Calculated properties

calcium gadolinium aluminate (Cmc2_1) by PBE -> D_calc 5.83 g/cm^3, decomposition energy (negative if stable) 33 meV/atom, cohesive energy of the solid 6.22 eV/atom
As8P8Te4 (P2_1/c) by r2SCAN -> D_calc 3.89 g/cm^3, cohesive energy of the solid 2.93 eV/atom